formula & space group & system & method & remark & result \\
\hline
V2CS2 & P-3m1 & sheet, 3 layers & rVV10 & - & density of states within about 0.2 eV of the Fermi level 0.363 states/eV per atom \\
L12 Pd3Ag & - & (111) surface, film thickness 6.8 Å & DFT (PBEsol) & doubtful & density of states within about 0.2 eV of the Fermi level 1.412 states/eV per atom \\
rhombohedral Ir & R-3m & (11-20) surface, film thickness 10.8 Å & r2SCAN+SOC & - & density of states within about 0.2 eV of the Fermi level 1.132 states/eV per atom \\
monoclinic MoNiB2 & P2_1/m & (010) surface, film thickness 9.1 Å & HSE06 hybrid DFT & - & density of states within about 0.2 eV of the Fermi level 0.207 states/eV per atom \\
InSn & P-6m2 & (11-20) surface, 4.9 Å film & optPBE-vdW & doubtful & density of states within about 0.2 eV of the Fermi level 0.645 states/eV per atom \\
tetragonal IrPt3 & P4/nmm & (100) surface, film thickness 6.9 Å & DFT (PBEsol) & - & density of states within about 0.2 eV of the Fermi level 1.631 states/eV per atom \\
monoclinic Pd3Ni2 & C2/c & (110) surface, film thickness 8.2 Å & r2SCAN meta-GGA & doubtful & density of states within about 0.2 eV of the Fermi level 0.719 states/eV per atom \\
Cu3Sn & - & film with its surfaces parallel to the (111) planes, with a thickness of about 9 Å & r2SCAN meta-GGA & - & density of states within about 0.2 eV of the Fermi level 0.406 states/eV per atom \\
tetragonal TaMoN & P4/nmm & - & HSE12s & - & density of states within about 0.2 eV of the Fermi level 0.224 states/eV per atom \\
rhombohedral Sc4Au2AgGa & R-3m & (11-20) surface, film thickness 11.9 Å & r2SCAN meta-GGA & - & density of states within about 0.2 eV of the Fermi level 0.751 states/eV per atom \\
MgCd4O5 & I4/m & - & DFT (PBEsol) & - & density of states within about 0.2 eV of the Fermi level 0.128 states/eV per atom; shear modulus (Hill average) 55.16 GPa; Young's modulus (Hill average) 146.9 GPa; elastic constant C11 213.1 GPa; elastic constant C12 110.5 GPa; elastic constant C13 111.0 GPa \\
Zr2O & - & film with its surfaces parallel to the (010) planes, ≈8 Å thick, Zr → Ti substitution at the outermost Zr sites & DFT (PBEsol) & - & density of states within about 0.2 eV of the Fermi level 0.734 states/eV per atom; spin polarisation near the Fermi level 29.25 %; largest spin moment on one atom 0.785 μB \\
orthorhombic Cu2SnS3 & Imm2 & (010) surface, film thickness 17.1 Å & DFT (PBEsol) & - & density of states within about 0.2 eV of the Fermi level 0.044 states/eV per atom \\
Mg2Sc3Cu & P4/mmm & (110) surface, 9.2 Å film & DFT (PBEsol) & - & density of states within about 0.2 eV of the Fermi level 1.232 states/eV per atom \\
orthorhombic YCoAl2 & Cmcm & (001) surface, film thickness 3.5 Å & SOGGA & doubtful & density of states within about 0.2 eV of the Fermi level 1.029 states/eV per atom \\
SrAg2SbAs & P4/nmm & - & DFT (PBEsol) & doubtful & density of states within about 0.2 eV of the Fermi level 0.403 states/eV per atom \\
tetragonal WGe2 & I4/mmm & - & DFT-LDA & - & density of states within about 0.2 eV of the Fermi level 0.288 states/eV per atom; mean Fermi velocity 4.548 10⁵ m/s \\
tetragonal Ni3GeSe4 & I-42m & (100) surface, film thickness 10.7 Å & r2SCAN meta-GGA & - & density of states within about 0.2 eV of the Fermi level 0.684 states/eV per atom \\
rhombohedral Mg4Cu2Zn & R-3m & - & DFT-LDA & - & density of states within about 0.2 eV of the Fermi level 0.298 states/eV per atom \\
tetragonal Ti5Se4 & I4/m & (101) surface, film thickness 9.7 Å & DFT-LDA & - & density of states within about 0.2 eV of the Fermi level 0.986 states/eV per atom \\
LaAg4Al2 & - & film with its surfaces parallel to the (100) planes, approximately 10 Å thick, indexed in the unit cell of the ordered structure & HSEsol & doubtful & density of states within about 0.2 eV of the Fermi level 0.411 states/eV per atom \\
tetragonal TiTaWAl & P4mm & (110) surface, film thickness 11.5 Å & r2SCAN meta-GGA & - & density of states within about 0.2 eV of the Fermi level 0.698 states/eV per atom \\
tetragonal CaMgSb & I4/mmm & - & DFT (PBEsol) & - & density of states within about 0.2 eV of the Fermi level 0.262 states/eV per atom; shear modulus (Hill average) 30.52 GPa; Young's modulus (Hill average) 74.96 GPa; elastic constant C11 84.89 GPa; elastic constant C12 38.87 GPa; elastic constant C13 16.97 GPa \\
TaNi3 & - & film with its surfaces parallel to the (0001) planes, ≈13 Å thick, Ni → Co substitution at the outermost Ni sites & HSE06 hybrid DFT & doubtful: the result may owe much to the strain of another method's geometry & density of states within about 0.2 eV of the Fermi level 0.262 states/eV per atom; spin polarisation near the Fermi level 4.35 % \\